First-principles data

monoclinic PrCuS₂ [P2₁/c, #14], neutral sulfur vacancy defect, under sulfur-rich conditions
functional: r2SCAN
defect formation energy: 3.5 eV